First-principles data

Q: What does HSE06 give for orthorhombic FeBa3F9 [No. 62]?
A: The calculated smallest direct gap is 5.44 eV.

Task: estimate the HSE06 result for orthorhombic AgYBaSe2S [No. 63].
Answer: calculated smallest direct gap 2.61 eV and calculated electronic band gap Eg with SOC included 2.11 eV